| formula | space group | functional | result |
|---|---|---|---|
| RaCd2Sb2 | P-3m1 | r2SCAN+rVV10 | DOS effective mass md* of the conduction band 0.41 m₀; effective density of states in the conduction band at 300 K 6.6e+18 cm^-3; energy separation to the next conduction band 0.59 eV; mh 0.32 m₀; hole density-of-states effective mass 0.63 m₀; valence-band effective DOS at 300 K 1.3e+19 cm^-3 |
| EuAg2Te2 | No. 164 | r2SCAN+rVV10 | effective mass of electrons in the (001) plane 0.12 m₀; electron effective mass along [001] 0.089 m₀ |
| FrK2Br3 | No. 164 | r2SCAN+rVV10 | average Bader volume of Fr 44.8 Å³; average Bader volume of K 22.4 Å³; average Bader volume of Br 48.1 Å³ |
| Sr5CaAg6 | Immm | DFT (r2SCAN) | volume per atom 28.8 Å³ per atom |